DFT results

Task: estimate the vdW-DF3-opt2 result for a sheet of MgZnBi (C2/m) (2 layers).
Answer: work function Φ 4.2 eV

Task: estimate the HISS result for the (010) surface of Cs2SrSn2Se4 (C2/m) (6.3 Å film) (remark: doubtful: the cells may differ in a second way, such as a distortion that only some of them made, so their differences needn't come from the stated change).
Answer: VBM depth below vacuum 4.9 eV

Task: estimate the DFT (PBEsol) result for URhIn (101̄0) (P6̄2m) (6.2 Å thick film).
Answer: avg. NN distance r_NN 2.645 angstrom, slab thickness between the outermost nuclei 4.788 angstrom and separation of the closest pair of atoms 2.476 angstrom

Task: estimate the evGW0@r2SCAN result for PtSnMoS₆ (C2).
Answer: calculated band gap 0.5 eV